Computed values

Q: What does GGA-PBE give for CoB [Cmcm]?
A: The density of states within about 0.2 eV of the Fermi level is 0.349 states/eV per atom and the mean Fermi velocity is 3.210 10⁵ m/s.